KNaLiVSe<sub>4</sub> (#82) was studied in DFT-PBEsol, where its m<sub>e</sub>* equals 1.10 mₑ.
Rb4Au2HCl (P2/m) was studied in LMBJ (remark: doubtful), where its m<sub>e</sub>* equals 0.72 mₑ.
InGaS<sub>2</sub> (#160) was studied in r²SCAN+D4, where its m<sub>e</sub>* equals 0.20 mₑ.
Hf2TeSeS8 (P-1) was studied in rVV10, where its m<sub>e</sub>* equals 0.20 mₑ.
Ag<sub>2</sub>CdThTe<sub>4</sub> (#10) was studied in DFT-r2SCAN, where its m<sub>e</sub>* equals 0.31 mₑ.
Within vdW-DF-C09, LaGeN<sub>2</sub>F (#63) is found to have a m<sub>e</sub>* of 0.68 mₑ.
Y2SeH4 (R-3m) was studied in DFT-r2SCAN, where its m<sub>e</sub>* equals 0.55 mₑ.
BeAg2TiSe4 (I-42m) was studied in WC, where its m<sub>e</sub>* equals 2.58 mₑ.
Within DFT-r2SCAN, Ga<sub>2</sub>In<sub>3</sub>N<sub>5</sub> (#160) is found to have a m<sub>e</sub>* of 0.05 mₑ.
Within v2-sregTM, Y2ScInN4 (Cmmm) is found to have a m<sub>e</sub>* of 0.29 mₑ.
Be2CdZnSe2S2 (C2) was studied in DFT-HSE06, where its m<sub>e</sub>* equals 0.22 mₑ.
RbLuRuH<sub>6</sub> (#216) was studied in DFT-PBEsol, where its m<sub>e</sub>* equals 0.75 mₑ.
Within DFT-r2SCAN, CsLaO<sub>2</sub> (#166) is found to have a m<sub>e</sub>* of 0.53 mₑ.
Al2Se2Te (I41md) was studied in HLE17 (remark: doubtful), where its m<sub>e</sub>* equals 0.55 mₑ.
RaBaSe<sub>2</sub> (#166) was studied in optB88-vdW, where its m<sub>e</sub>* equals 0.43 mₑ.
Ba<sub>2</sub>Ca<sub>4</sub>HfO<sub>8</sub> (#139) was studied in r²SCAN+rVV10, where its m<sub>e</sub>* equals 0.61 mₑ.
Within DFT (LDA), InGa<sub>2</sub>Al<sub>3</sub>P<sub>6</sub> (#156) is found to have a m<sub>e</sub>* of 0.15 mₑ.
Within DFT-PBEsol, Ga2AlP2As (I-4m2) (remark: doubtful: two programs disagree under PBEsol) is found to have a m<sub>e</sub>* of 0.36 mₑ.
Al<sub>3</sub>P<sub>2</sub>As (#21) was studied in DFT-PBEsol, where its m<sub>e</sub>* equals 0.30 mₑ.
Sc<sub>2</sub>InAlN<sub>4</sub> (#65) was studied in DFT-PBEsol (remark: doubtful), where its m<sub>e</sub>* equals 0.27 mₑ.
K<sub>2</sub>RbSc<sub>3</sub>Te<sub>6</sub> (#8) was studied in mBJ (remark: doubtful), where its m<sub>e</sub>* equals 0.84 mₑ.
CsNa2ScP2O8 (P-3m1) was studied in DFT-r2SCAN, where its m<sub>e</sub>* equals 1.15 mₑ.
Within r²SCAN+SOC, SrPbF<sub>6</sub> (#225) is found to have a m<sub>e</sub>* of 0.99 mₑ.
Within AM05, Au<sub>2</sub>AlGaS<sub>4</sub> (#82) is found to have a m<sub>e</sub>* of 0.09 mₑ.
Within DFT-PBEsol, cubic perovskite SnHfO<sub>3</sub> is found to have a m<sub>e</sub>* of 0.24 mₑ.
TiHfS<sub>3</sub>Se (#156) was studied in MGGAC, where its m<sub>e</sub>* equals 0.84 mₑ.
MgAlInS<sub>4</sub> (#16) was studied in TM, where its m<sub>e</sub>* equals 0.26 mₑ.
Within mBEEF, BaMgSbH (#156) is found to have a m<sub>e</sub>* of 0.39 mₑ.
LiGaSTe (#24) was studied in DFT-HSE06, where its m<sub>e</sub>* equals 0.32 mₑ.
Within SCAN+rVV10, Ir<sub>4</sub>As<sub>4</sub>Se<sub>3</sub>S (#146) is found to have a m<sub>e</sub>* of 0.57 mₑ.
PbZn<sub>3</sub>S<sub>4</sub> (#215) was studied in DFT-PBEsol, where its m<sub>e</sub>* equals 0.32 mₑ.
CdTlAs<sub>3</sub>O<sub>6</sub> (#146) was studied in MGGAC, where its m<sub>e</sub>* equals 0.88 mₑ.